Computed values

Zr2InC MAX phase (#194) by rVV10 => ΔH_f -0.66 eV/atom
BeAl6O10 (#14) by SCAN => ΔH_f -3.33 eV/atom; vs experimental value: BeAl6O10 (phase not stated): formation enthalpy -1342.6 kcal/mol (298 K)
chalcocyanite (CuSO4) by r2SCAN meta-GGA => ΔH_f -1.22 eV/atom; vs experimental value: formation enthalpy -771.4 kJ/mol (orthorhombic)
NbAu2 (#191) by DFT-LDA => ΔH_f -0.23 eV/atom
rhombohedral SbI3 by rev-vdW-DF2 => ΔH_f -0.33 eV/atom; vs experimental value: formation enthalpy -100 kJ/mol (298 K)
TlAsSe2 (#14) by r2SCAN+rVV10, corrected for spin-orbit coupling => ΔH_f -0.25 eV/atom
hexagonal Mn5Si3 (P63/mcm) by vdW-DF3-opt2 => ΔH_f -0.35 eV/atom; vs experimental value: formation enthalpy -230.1 kJ/mol
Ta5Ge3 (I4/mcm) by revPBE => ΔH_f -0.34 eV/atom
cotunnite-type PbBr2 by BLYP => ΔH_f -1.03 eV/atom; vs experimental value: formation enthalpy -278 kJ/mol (orthorhombic)
Ni2Mo3O8 (#186) by r2SCAN+U => ΔH_f -1.67 eV/atom
Cr23C6 (Fm-3m) by revPBE+D3 => ΔH_f -0.11 eV/atom; vs experimental value: formation enthalpy -87.2 kcal/mol (298 K)
antifluorite K2O by revTPSS => ΔH_f -1.02 eV/atom; vs experimental value: formation enthalpy -361.5 kJ/mol (298 K)